r2SCAN+rVV10, from the Fermi surface run on Pd3Zn4 (space group Immm) finished: mean plasma frequency = 6.74 eV
r2SCAN run on Li2PtP (space group #194) finished: magnetic moment per atom = 0.0 Bohr magnetons per atom